Computed values

Within r²SCAN with HSE06 band edges, a boron atom occupying an oxygen lattice site in YAG (Y3Al5O12) (Ia-3d) (remark: an unsure finite-size correction; the host's gap may be too narrow) is found to have a trap level E_t − E_v (5+/3+) of 2.78 eV, a trap depth E_c − E_t (5+/3+) of 3.47 eV, a trap level E_t − E_v (3+/2+) of 3.84 eV and a trap depth E_c − E_t (3+/2+) of 2.41 eV.
Within r2SCAN, N_O in amorphous In-Ga-Zn-O (In:Ga:Zn = 10:1:1) (where the host O had bonds of 1.97, 2.13, 2.15 and 2.21 Å to Zn, In, Ga and In, respectively) (remark: a learned potential made the glass; not checked against measurements, and a related check on crystals missed; one site in one model) is found to have a trap level E_t − E_v (+/−) of 1.01 eV.
An iridium atom occupying a silicon lattice site in quartz (SiO2) (P3221) (spin state with total moment 3 μB for defect charge 0 and 2 μB for defect charge -1, metastable form of the defect at charge -1) was studied in HSE06, where its trap level E_t − E_v (0/−) equals 4.37 eV and its trap depth E_c − E_t (0/−) equals 3.45 eV.
Magnesium in an interstitial position in 2H-MoSe2 (P63/mmc) was studied in r²SCAN+rVV10 with HSE06 band edges (remark: a charge may not be stable; a lower state may be missing), where its trap level E_t − E_v (2+/+) equals 1.12 eV and its trap depth E_c − E_t (2+/+) equals 0.28 eV.
A hydrogen atom occupying an oxygen lattice site in Pb2ZrTiO6 (R3m) (occupying the 9b position, with site-to-neighbor distances to 1 Ti and 1 Zr averaging 2.05 Å) was studied in HSE06 (remark: the host's gap is unsure; this method missed its lab check), where its trap level E_t − E_v (+/0) equals 3.06 eV and its trap depth E_c − E_t (+/0) equals 0.87 eV.
Within r²SCAN+rVV10 with spin–orbit coupling, Cu substituting for Se in free-standing monolayer 2H-WSe2 (remark: such values missed their lab check) is found to have a trap level E_t − E_v (+/0) of 0.19 eV, a trap depth E_c − E_t (+/0) of 1.22 eV, a (+1/0) charge transition level relative to the vacuum level of -4.90 eV, a trap level E_t − E_v (0/−) of 1.16 eV, a trap depth E_c − E_t (0/−) of 0.25 eV and a (0/-1) charge transition level relative to the vacuum level of -3.92 eV.
Within G₀W₀@r²SCAN + r²SCAN relaxation energies, silicon in an interstitial position in Dy2O3 (Ia-3) (remark: a lower state may be missing; the host's gap may be too narrow; not converged with the cell's size; not checked against measurements; 4f levels left out) is found to have a trap level E_t − E_v (2+/0) of 4.43 eV.
a single Bi atom inserted into an organosilicate glass network (SiCOH) with a 2:3 ratio of methyl groups to Si atoms (averaged over the lowest-energy site in each cell) was studied in PBEsol on r²SCAN geometries (remark: not checked against measurements; the glass is a bond-switching model), where its trap level E_t − E_v (2+/+) equals 0.58 eV, its trap level E_t − E_v (+/0) equals 2.76 eV and its trap level E_t − E_v (0/−) equals 4.16 eV.
W on Al's site in YAl3N4 (Cm) (an ordered alloy, on the 2a site with 4 N neighbours at a mean 1.96 Å) was studied in r²SCAN with HSE06 band edges (remark: not converged with the cell's size; spin-orbit coupling matters here, and is left out; less sure for a partly filled d or f shell; a charge may not be stable; the host's gap may be too narrow), where its trap level E_t − E_v (+/0) equals 2.89 eV, its trap depth E_c − E_t (+/0) equals 0.82 eV, its trap level E_t − E_v (0/−) equals 3.08 eV and its trap depth E_c − E_t (0/−) equals 0.62 eV.
Within r²SCAN with HSE06 band edges, an erbium atom occupying a carbon lattice site in 4H-SiC (substitutional site 2a, coordination number 4 with Si ligands, mean bond length at the site 1.89 Å) (remark: an unsure finite-size correction; the host's gap may be too narrow; this method missed its lab check; 4f levels left out) is found to have a trap level E_t − E_v (4+/3+) of 0.64 eV, a trap depth E_c − E_t (4+/3+) of 2.49 eV, a trap level E_t − E_v (3+/2+) of 1.26 eV and a trap depth E_c − E_t (3+/2+) of 1.88 eV.
Within r²SCAN+rVV10 with spin–orbit coupling, Ge substituting for Mo in free-standing monolayer 2H-MoTe2 (remark: such values missed their lab check) is found to have a trap level E_t − E_v (+/0) of -0.11 eV, a trap depth E_c − E_t (+/0) of 1.15 eV, a (+1/0) charge transition level relative to the vacuum level of -5.06 eV, a trap level E_t − E_v (0/−) of 0.58 eV, a trap depth E_c − E_t (0/−) of 0.46 eV and a (0/-1) charge transition level relative to the vacuum level of -4.36 eV.
C on O's site in wurtzite ZnO (P63mc) was studied in DD-RSH-CAM (remark: the host's gap may be too wide), where its trap level E_t − E_v (4+/3+) equals 1.79 eV, its trap depth E_c − E_t (4+/3+) equals 2.15 eV, its trap level E_t − E_v (3+/2+) equals 2.48 eV, its trap depth E_c − E_t (3+/2+) equals 1.46 eV, its trap level E_t − E_v (2+/0) equals 2.54 eV and its trap depth E_c − E_t (2+/0) equals 1.40 eV.
A gold atom occupying a silicon lattice site in sinoite (Si2ON2) was studied in HSE06 (remark: spin-orbit coupling matters here, and is left out; less sure for a partly filled d or f shell; the host's gap may be too narrow), where its trap level E_t − E_v (+/0) equals 0.38 eV, its trap depth E_c − E_t (+/0) equals 6.22 eV, its trap level E_t − E_v (0/−) equals 1.77 eV, its trap depth E_c − E_t (0/−) equals 4.82 eV, its trap level E_t − E_v (−/2−) equals 3.23 eV and its trap depth E_c − E_t (−/2−) equals 3.36 eV.
Within r²SCAN with HSE06 band edges, arsenic in an interstitial position in Al7BN8 (Cm) (ordered alloy) (remark: a lower state may be missing; an unsure finite-size correction; the host's gap may be too narrow) is found to have a trap level E_t − E_v (3+/2+) of 2.10 eV and a trap depth E_c − E_t (3+/2+) of 2.99 eV.
Within HSE06, N on O's site in monoclinic HfO2 (P21/c) (on the O site with 3 Hf neighbours at a mean 2.08 Å, net spin 1 μB at charge +4 and 0 μB at charge +3, in a metastable form at charge +4) (remark: it has rearranged away from the named sites; one charge is never the lowest (negative U)) is found to have a trap level E_t − E_v (4+/3+) of 1.18 eV and a trap depth E_c − E_t (4+/3+) of 4.54 eV.
Within HSE06, interstitial oxygen in amorphous InGaZnO4 (site with a peroxo group for q = 0, binding Ga (1.91 Å) and In (2.13 Å) through one O, and two In (2.19, 2.33 Å) through the other) (remark: a learned potential made the glass; not checked against measurements, and a related check on crystals missed; one site in one model; includes a lasting rearrangement of the glass) is found to have a trap level E_t − E_v (0/2−) of 1.57 eV.
Bi-for-Ga substitution in a freestanding monolayer of GaS was studied in HSE06 (remark: such values missed their lab check), where its trap level E_t − E_v (0/−) equals 2.87 eV, its trap depth E_c − E_t (0/−) equals 0.37 eV, its (0/-1) charge transition level relative to the vacuum level equals -3.91 eV, its trap level E_t − E_v (−/2−) equals 3.50 eV, its trap depth E_c − E_t (−/2−) equals -0.26 eV and its (-1/-2) charge transition level relative to the vacuum level equals -3.28 eV.
Within DD-RSH-CAM, a rhenium atom occupying a magnesium lattice site in rock-salt MgO (remark: spin-orbit coupling matters here, and is left out; less sure for a partly filled d or f shell; the host's gap may be too wide) is found to have a trap level E_t − E_v (0/−) of 6.98 eV and a trap depth E_c − E_t (0/−) of 1.55 eV.
interstitial O in amorphous In-Ga-Zn oxide (In:Ga:Zn = 3:1:1) (at a site where it rests at charge 0 as a peroxide ion, with O bonded to In at 2.16 Å, In at 2.19 Å, and O bonded to In at 2.16 Å, In at 2.19 Å, Zn at 2.48 Å) was studied in HSE06 (remark: a learned potential made the glass; not checked against measurements, and a related check on crystals missed; one site in one model), where its trap level E_t − E_v (0/2−) equals 1.48 eV.
Hydrogen in an interstitial position in baddeleyite (ZrO2) (spin state with total moment 1 μB for defect charge 0 and 0 μB for defect charge -1, metastable form of the defect at charge -1) was studied in HSE06 (remark: one charge is never the lowest (negative U)), where its trap level E_t − E_v (0/−) equals 5.24 eV and its trap depth E_c − E_t (0/−) equals 0.05 eV.
Within r²SCAN+rVV10 with HSE06 band edges + a hydrogenic model with r²SCAN's band mass, I on Se's site in γ-InSe (R3m) (on the 3a site with 3 In neighbours at a mean 2.65 Å) (remark: this method missed its lab check) is found to have a trap level E_t − E_v (+/0) of 1.14 eV and a trap depth E_c − E_t (+/0) of 0.02 eV.
A gallium vacancy in β-Ga2O3 (C2/m) (on Ga bonded to 4 O at 1.84 Å on average, magnetization 1 μB per cell at charge -2 and 0 μB per cell at charge -3, not the lowest-energy form at charge -3) was studied in HSE06 (remark: one charge is never the lowest (negative U); an unsure charge correction), where its trap level E_t − E_v (2−/3−) equals 2.33 eV and its trap depth E_c − E_t (2−/3−) equals 1.88 eV.
Within r²SCAN+rVV10 with spin–orbit coupling, S_Sn in free-standing monolayer 1T-SnS2 (remark: one charge is never the lowest in HSE06 (negative U); such values missed their lab check) is found to have a trap level E_t − E_v (2+/+) of 0.18 eV, a trap depth E_c − E_t (2+/+) of 1.78 eV, a (+2/+1) charge transition level relative to the vacuum level of -6.93 eV, a trap level E_t − E_v (+/0) of -0.11 eV, a trap depth E_c − E_t (+/0) of 2.06 eV and a (+1/0) charge transition level relative to the vacuum level of -7.22 eV.
an additional aluminum atom in the amorphous Al2O3 matrix (averaged over the lowest-energy site in each cell) was studied in r2SCAN (remark: not checked against measurements; a learned potential made the glass; a charge between them is left out, as it didn't stay on the guest), where its trap level E_t − E_v (3+/+) equals 3.14 eV.